Calculated properties

crystal & space group & case & theory & remark & result & measured \\
\hline
antiperovskite Tb$_{3}$SnC & - & - & r2SCAN & 4f levels left out & computed energy gap 0.00 eV & - \\
KTl2InCl4 & I4/mmm & - & r2SCAN+rVV10 & - & formation energy per atom -1.41 eV atom⁻¹ & - \\
ThIr2H2 & P6/mmm & (21-31) surface & r2SCAN+rVV10 & - & surface formation energy 1.84 J/m^2 & - \\
ZrN on 2.3 nm HfO2 and 0.7 nm SiO2, cap plane with 2 Al and 1 Zr, oxygen plane with 3 vacant, contact plane with 4 vacant, second plane with 2 O & - & - & drift-diffusion with the PBEsol barrier (HSE06 oxide band edges) & - & V$_{GS}$(th) 0.496 V; channel charge Q$_{ch}$/q 2.62 10¹²/cm² & - \\
Cs2Pt & P63/mmc & - & PBE & - & volume per atom 40.3 Å³/atom & - \\
2M-tungsten disulfide & - & - & HSE06 & - & computed energy gap 0.00 eV & WS2 (P63/mmc): band gap = 1.35 eV (indirect) \\
orthorhombic Mg$_{2}$Pt & #62 & - & r2SCAN & - & volume per atom 18.0 Å³/atom & - \\
rhombohedral tellurium (Te) & #166 & - & r2SCAN+rVV10 & - & density ρ 6.64 g/cm³; E$_{coh}$ per atom 2.44 eV atom⁻¹; density of states at the Fermi level 0.539 per eV per atom & Te (A8, P3121): density = 6.235 g/cm³ (293 K); Te (P3121): cohesive energy = 46 kcal/mol (298 K) \\
monoclinic Ge$_{2}$SiO$_{6}$ & #5 & - & DD-r2SCANH with spin-orbit coupling & - & computed energy gap 8.39 eV & - \\
tetragonal KRhP & #129 & - & vdW-DF3-opt2 & - & formation energy per atom -0.63 eV atom⁻¹ & - \\
rhombohedral Cu$_{2}$Hg$_{3}$Cl$_{8}$ & #166 & H interstitial defect (H$_{\mathrm{i}}$) & the study of a defect (r2SCAN+rVV10, against HSE06's band edges) & - & defect formation energy at mid-gap under the most favorable growth conditions 1.05 eV & - \\
tetragonal ThMnGe & #129 & - & r2SCAN & - & volume per atom 21.6 Å³/atom & - \\
trigonal Ru$_{3}$P$_{2}$ & #164 & - & r2SCAN & - & density ρ 8.81 g/cm³; E$_{coh}$ per atom 5.69 eV atom⁻¹; density of states at the Fermi level 0.443 per eV per atom & - \\
orthorhombic Ti$_{6}$N$_{7}$ & #65 & - & r2SCAN & - & formation energy per atom -1.66 eV atom⁻¹ & - \\
orthorhombic samarium oxide (Sm$_{2}$O$_{3}$) & #36 & - & a learned potential, on slabs that it relaxed and DFT didn't & - & weighted surface energy ⟨γ⟩ from the Wulff construction (slabs optimised with an ML potential, not with DFT) 1.25 J/m^2; Wulff area fraction of the main facet family from slabs relaxed with a machine-learning potential but not with DFT 30 %; flatness of the equilibrium crystal shape from slabs relaxed with a machine-learning potential rather than DFT 1.02; elongation of the Wulff construction from slabs optimized with a machine learning interatomic potential but not with DFT 1.01; sphericity of the equilibrium crystal shape from slabs relaxed with a machine-learning potential rather than DFT 0.94 & - \\
MoSe$_{2}$:As ([As] = 10^15.8 cm⁻³, growth temperature 1100 °C, anion share 0.7) & - & - & VASP (PBEsol with hybrid band edges) & an upper limit & log₁₀ of the concentration of compensating charges in cm⁻³ 12 & - \\
GaN with 5% AlN, doped with 10^15 cm⁻³ Mg, grown at 710 °C with anion share 1 & - & - & VASP (PBEsol with hybrid band edges) & - & acceptor ionization energy 0.564 eV & - \\
hexagonal ZrTa$_{6}$B$_{14}$ & #175 & compare: mixture & PBEsol & - & band gap calculated with the PBEsol functional 0.00 eV & - \\
brannerite-type magnesium metavanadate & #12 & - & DD-r2SCANH & - & computed energy gap 4.81 eV & - \\
Li2PdCl6 & C2 & - & r2SCAN+rVV10 & - & density ρ 2.91 g/cm³; E$_{coh}$ per atom 3.00 eV atom⁻¹ & - \\
orthorhombic SmCoSi$_{2}$ & #63 & (110)-oriented surface & r2SCAN & - & ΔE_H* (r2SCAN) -0.33 eV & - \\
Pt3Pd/Co/Rh(111) at +1% strain & - & - & our DFT code (PBE) & - & ε$_{d}$ − E$_{F}$ -2.56 eV; energy of the most favorable exchange with the second layer 0.72 eV; height of OH above the scaling line 0.32 eV; overpotential η of oxygen reduction 0.406 V; hydrogen evolution overpotential 0.01 V & - \\
cubic LiCa & #221 & (110)-oriented surface & r2SCAN+rVV10 & - & workfunction 3.09 eV & - \\
NaHf4PtPb2 & I4/mcm & (110) surface & r2SCAN & - & workfunction 3.67 eV & - \\